DFT results

formula & case & functional & remark & enthalpy of sublimation at 298 K [kJ mol⁻¹] \\
\hline
solid Cu(C14H28N3OS)2 (C14H28N3OS has SMILES CC(C)N(C(=O)N=C([S-])N(C(C)C)C(C)C)C(C)C) & molecular crystal, space group P-1, 1 formula unit per primitive cell & r2SCAN+rVV10//rev-vdW-DF2 & the same calculation in rev-vdW-DF2 missed its lab check on differences between like compounds & 214.3 \\
solid Lu(C2H12B2N)3(thf) (C2H12B2N has SMILES [BH3-][N+]([BH3-])(C)C) & P21/c molecular crystal with 4 formula units in the primitive unit cell & rev-vdW-DF2 & this method missed its lab check on differences between like compounds; this functional's sublimation energies depend on the pseudopotentials & 156.4 \\